DFT results

Calculations on layered hexagonal (held flat) Ga0.75Sc0.25N with Al on 50% of the cation sites (stress-free, one quasi-random Al24Sc12Ga12N48 cell) with HSE06 on r2SCAN+rVV10 geometries (remark: not checked against measurements) yield a valence band offset relative to the wurtzite phase (anion-aligned) of 1.16 eV and a CBO with respect to the wurtzite phase (anion-aligned, positive if higher than in wurtzite) of -0.15 eV.
Calculations on a complex of an Al substitutional on Zn and a Mg substitutional on Zn (Al(Zn)–Mg(Zn)) in ZnO (zinc oxide) (charge +1, atom: Mg with 4 O at 1.95 to 2.01 Å, part of the defect) with PBEsol ΔSCF on r2SCAN geometries (remark: such values missed their lab check, which had only other elements; the frozen core may make Mg's shifts 10 to 20% too large) yield a ΔEB(Mg 2p) relative to Mg_Zn (q = 0) of 0.58 eV.
Calculations on a Co substitutional on C (Co(C)) in 3C-silicon carbide (q = +1, Co displaced from the lattice site on relaxation, similar to a vacancy–interstitial complex, without phonon–carrier scattering) with r2SCAN + T-matrix and Boltzmann transport (remark: this method missed its lab check on dopants that give free carriers; the defect's scattering is probably a little low; may not be converged in the phonon mesh; rough, as it's largely extrapolated to long waves) yield a κL at 300 K with 1 × 10²¹ defects/cm³ of 54.9 W/(m·K).
With PBE0-D3(BJ)//ωB97X-D3(BJ), we obtain for the gas-phase dissociative electron attachment e⁻ + TaHCl3 → TaCl3 + H⁻ (remark: not checked against measurements; a ground state's spin is unsure) a thermochemical threshold at 0 K of 2.21 eV.
With PBE0-D3(BJ)//ωB97X-D3(BJ), we obtain for the gas-phase dissociative electron attachment e⁻ + Mo(NtBu)2 → Mo(NtBu)⁻ + NtBu (remark: not checked against measurements; a ground state's spin is unsure) a thermochemical threshold at 0 K of 3.94 eV.
Calculations on gaseous MoH(O)2Cl with ωB97X-D3(BJ) yield an electric dipole moment of 1.49 D.
With r2SCAN-D4//ωB97X-D3(BJ), we obtain for gaseous TaCl3(NMe2)⁻ (singlet, anion of: trichloro(dimethylamido)tantalum) (remark: a ground state's spin is unsure) a singlet–triplet electronic energy gap (ET − ES) of 0.10 eV.
Calculations on interstitial O in a non-crystalline In-Ga-Zn mixed oxide (In:Ga:Zn = 1:3:2 by moles of metal) (at a site where it rests at charge 0 as a peroxide ion, with O bonded to Ga at 1.87 Å, Zn at 2.07 Å, and O bonded to In at 2.19 Å, In at 2.25 Å, Fermi level at the conduction band minimum, against ½O2) with HSE06 (relaxed in HSE06) (remark: a learned potential made the glass; not checked against measurements, and a related check on crystals missed; one site in one model) yield an E_f (q = 0) of 1.02 eV, an E_f (q = -1) of 0.18 eV and an E_f (q = -2) of -1.61 eV.